First-principles data

At the r2SCAN meta-GGA level, Ba3Pt2O7 (Cc) shows an enthalpy of formation of -1.85 eV/atom.

According to r2SCAN meta-GGA, ordered Na0.125Li1.875O (F-43m) has an enthalpy of formation of -1.91 eV/atom.

According to HSEsol, Cu2ZnSnTeSe3 (Cm) has an enthalpy of formation of -0.46 eV/atom.

According to r²SCAN+U, CoGeTeO6 (P42nm) has an enthalpy of formation of -1.47 eV/atom.

At the r2SCAN meta-GGA level, Al8Si3C9 (R-3) shows an enthalpy of formation of 0.01 eV/atom.

At the r²SCAN+rVV10 level, MgInO(BO3) (Pnma) shows an enthalpy of formation of -2.54 eV/atom.

According to DFT (PBEsol), CuNb4S8 (F-43m) has an enthalpy of formation of -1.01 eV/atom.

According to r2SCAN meta-GGA, Ti3Al2Bi (P4/nmm) has an enthalpy of formation of -0.24 eV/atom.

At the r2SCAN meta-GGA level, NaCaAlGeO5 (P21) shows an enthalpy of formation of -2.56 eV/atom.

According to r2SCAN meta-GGA, Ho6ScSe8 (Fm-3m) has an enthalpy of formation of -2.07 eV/atom.

At the r2SCAN meta-GGA level, Zr13Nb3N16 (P-6m2) shows an enthalpy of formation of -1.79 eV/atom.

At the r²SCAN+rVV10 level, AuGaSe2 (I-42d) shows an enthalpy of formation of -0.35 eV/atom.

At the r2SCAN meta-GGA level, Mo17FeSi36 (P4/mmm) shows an enthalpy of formation of -0.44 eV/atom.

At the r2SCAN meta-GGA level, Ti2Os4AlSb (P4/mmm) shows an enthalpy of formation of -0.51 eV/atom.

At the r2SCAN meta-GGA level, Ti2BC (Pmmm) (spin polarization neglected) shows an enthalpy of formation of -0.94 eV/atom.

At the r2SCAN meta-GGA level, LaHfO3F (Pc) shows an enthalpy of formation of -3.92 eV/atom.